Simulation summary

[PBE+D3(BJ)] ordered W0.75Mo0.25S1.75Se0.25 [P3m1, trigonal]: E_form = -0.9 eV per atom
[GGA-PBE] K8SeO3 [Pm-3m, cubic]: E_form = -1.0 eV per atom